Calculated properties

- Ga substituting for Al near the a-Al$_2$O$_3$/a-InGa$_3$Zn$_2$O$_8$ interface, 0.3 Å into the amorphous Al2O3 from interface 2, at a site bonded to 4 O: HISS (remark: one site in one model; involves a charge at which the stack's own anions bond to each other; the same calculation in HSE06 missed its lab check) +2/0 CTL referenced to the VBM of amorphous InGa$_3$Zn$_2$O$_8$ 1.60 eV
- Mg on Ga's site near the interface of amorphous HfO2 on amorphous InGa3Zn2O8, 2.9 Å into the amorphous InGa3Zn2O8 from interface 1: HISS (remark: one site in one model; involves a charge at which the stack's own anions bond to each other; the same calculation in HSE06 missed its lab check) +1/0 CTL referenced to the VBM of amorphous InGa$_3$Zn$_2$O$_8$ 2.10 eV